Simulation summary

crystal & case & functional & d(P–Hf) for the nearest Hf atom among the neighbours of P and of its original site [Å] & P–Hf stretching force constant for the nearest Hf among the neighbors of P and of its initial site [eV/Å²] & phosphorus–hafnium separation (2nd closest Hf atom neighbouring P or its initial position) [Å] & P–Hf stretching force constant for the 2nd nearest Hf atom among the neighbors of P and of its initial site [eV/Å²] & P–Hf distance for the 3rd nearest Hf atom among the neighbors of P and of its initial site [Å] & stretching constant k(P–Hf) for the 3rd nearest Hf among atoms neighboring P or its starting site [eV/Å²] \\
\hline
monoclinic hafnium dioxide & phosphorus on the oxygen site (PO), threefold O site, charge -1, P relaxed off the site & hybrid DFT (HSE06) & 2.38 & 12.8 & 2.39 & 11.2 & 2.57 & 5.0 \\